Computed values

Calculations on SrPb2O2Cl2 (C2/m) with r²SCAN yield a one-third of the trace of the high-frequency dielectric tensor of 3.925 and an isotropically averaged refractive index n(λ → ∞) of 1.981.
Calculations on MgNb₂O₆ (P2₁/c, monoclinic) with r²SCAN+D3(BJ) yield a one-third of the trace of the high-frequency dielectric tensor of 4.698 and an isotropically averaged refractive index n(λ → ∞) of 2.168.
With PBEsol, we obtain for InGaS2 (C2/c) (remark: doubtful) a one-third of the trace of the high-frequency dielectric tensor of 10.17 and an isotropically averaged refractive index n(λ → ∞) of 3.189.
With PBEsol, we obtain for K₂LaTe₄Y (P2/m, monoclinic) a one-third of the trace of the high-frequency dielectric tensor of 6.668 and an isotropically averaged refractive index n(λ → ∞) of 2.582.
With PBEsol, we obtain for BeSSe₄Zn₄ (R3m, rhombohedral) (fixed BeCd₄SSe₄ cell) (remark: doubtful) a one-third of the trace of the high-frequency dielectric tensor of 7.391 and an isotropically averaged refractive index n(λ → ∞) of 2.719.
With PBEsol, we obtain for AuBC₄N₄ (P4̄3m, cubic) a one-third of the trace of the high-frequency dielectric tensor of 3.067, an isotropically averaged refractive index n(λ → ∞) of 1.751 and an optical anisotropy Δn (ne − no) of 0.000.
With PBEsol, we obtain for RbCuZnSe2 (Cmme) a one-third of the trace of the high-frequency dielectric tensor of 5.840 and an isotropically averaged refractive index n(λ → ∞) of 2.417.
Calculations on Ba₃Na₃P₂Sb (P6̄2m, hexagonal) with PBEsol (remark: doubtful) yield a one-third of the trace of the high-frequency dielectric tensor of 9.300 and an isotropically averaged refractive index n(λ → ∞) of 3.050.
Calculations on AuBa₂LiO₄ (P4/mmm, tetragonal) with PBEsol (remark: doubtful) yield a one-third of the trace of the high-frequency dielectric tensor of 4.609 and an isotropically averaged refractive index n(λ → ∞) of 2.147.
Calculations on BaMgPH (P63mc) (-1% biaxial strain in the (0001) plane) with EV93 yield a one-third of the trace of the high-frequency dielectric tensor of 6.092 and an isotropically averaged refractive index n(λ → ∞) of 2.468.
With PBEsol, we obtain for CoNbSi (F4̄3m, cubic) (remark: doubtful) a one-third of the trace of the high-frequency dielectric tensor of 22.53, a lattice thermal conductivity at 300 K, averaged over x, y and z of 38.99 W m⁻¹ K⁻¹, a κl,avg (300 K, no isotope scattering) of 39.24 W m⁻¹ K⁻¹ and an isotropically averaged refractive index n(λ → ∞) of 4.747.
Calculations on AuInSe₂ (P1, triclinic) with PBEsol yield a one-third of the trace of the high-frequency dielectric tensor of 10.08 and an isotropically averaged refractive index n(λ → ∞) of 3.175.
With LDA, we obtain for BrCl₃K₂O₂Os (Fmm2, orthorhombic) a one-third of the trace of the high-frequency dielectric tensor of 3.620 and an isotropically averaged refractive index n(λ → ∞) of 1.903.
Calculations on AgAlS₂ (P3m1, trigonal) with EV93 yield a one-third of the trace of the high-frequency dielectric tensor of 6.959, an isotropically averaged refractive index n(λ → ∞) of 2.638 and an optical anisotropy Δn (ne − no) of 0.179. Experiment gives AgAlS2 (chalcopyrite, I-42d) a refractive index of 2.3.
With PBEsol, we obtain for Li4Ag4SeS3 (Cm) (remark: doubtful) a one-third of the trace of the high-frequency dielectric tensor of 6.832 and an isotropically averaged refractive index n(λ → ∞) of 2.614.
Calculations on Pb₅Se₆Zn (C2/m, monoclinic) with PBEsol (remark: doubtful) yield a one-third of the trace of the high-frequency dielectric tensor of 20.32 and an isotropically averaged refractive index n(λ → ∞) of 4.508.
Calculations on Ca2WO5 (C2/c) with r²SCAN yield a one-third of the trace of the high-frequency dielectric tensor of 4.209 and an isotropically averaged refractive index n(λ → ∞) of 2.051.
With PBEsol, we obtain for Al₅As₄Sb (I4̄m2, tetragonal) (remark: doubtful) a one-third of the trace of the high-frequency dielectric tensor of 10.13, a lattice thermal conductivity at 300 K, averaged over x, y and z of 33.17 W m⁻¹ K⁻¹, a basal-plane (⊥ c) lattice thermal conductivity at T = 300 K of 39.02 W m⁻¹ K⁻¹, a κl,avg (300 K, no isotope scattering) of 33.40 W m⁻¹ K⁻¹ and an isotropically averaged refractive index n(λ → ∞) of 3.183.
With SOGGA, we obtain for BeLi₂Sb₂Zn (P4̄m2, tetragonal) (remark: doubtful) a one-third of the trace of the high-frequency dielectric tensor of 12.84 and an isotropically averaged refractive index n(λ → ∞) of 3.584.
With EV93, we obtain for ClFNa (I4/mmm, tetragonal) a one-third of the trace of the high-frequency dielectric tensor of 2.462, an isotropically averaged refractive index n(λ → ∞) of 1.569 and an optical anisotropy Δn (ne − no) of 0.397.
With PBEsol, we obtain for BAl4Sb5 (Cm) (remark: doubtful) a one-third of the trace of the high-frequency dielectric tensor of 13.23 and an isotropically averaged refractive index n(λ → ∞) of 3.637.
Calculations on trigonal AgC2N3 (P3121) (+3% uniaxial strain along [1-100], other dimensions held) with PBEsol yield a one-third of the trace of the high-frequency dielectric tensor of 3.905 and an isotropically averaged refractive index n(λ → ∞) of 1.976.
With r²SCAN+D3(BJ)-ATM, we obtain for CsHg₂Li₂RbSe₄ (Cmm2, orthorhombic) a one-third of the trace of the high-frequency dielectric tensor of 4.481 and an isotropically averaged refractive index n(λ → ∞) of 2.117.
Calculations on AlAs₅Ga₄ (R3m, rhombohedral) with PBEsol (remark: doubtful) yield a one-third of the trace of the high-frequency dielectric tensor of 13.06, a lattice thermal conductivity at 300 K, averaged over x, y and z of 29.24 W m⁻¹ K⁻¹, a basal-plane (⊥ c) lattice thermal conductivity at T = 300 K of 32.45 W m⁻¹ K⁻¹, a c-axis component of the lattice thermal conductivity tensor at 300 K of 22.83 W m⁻¹ K⁻¹, a κl,avg (300 K, no isotope scattering) of 29.68 W m⁻¹ K⁻¹ and an isotropically averaged refractive index n(λ → ∞) of 3.615.